With HSEsol, we obtain for a nanosheet of ordered GaS₀.₅Se₀.₅ (remark: doubtful) an ionization energy of 6.73 eV.

Calculations on 2H-gold with r²SCAN+rVV10 (remark: doubtful) yield a density of states within about 0.4 eV of the Fermi level of 0.255 states/eV per atom.

With PBE, we obtain for beta-cobalt (1 1 1) (film thickness 4.0 Å) a net moment of 1.68 μB/atom.

Calculations on a tungsten substitutional on molybdenum (W_Mo) in orthorhombic dimolybdenum carbide (6.25% W doping) with LDA yield a density of states within about 0.4 eV of the Fermi level of 0.543 states/eV per atom.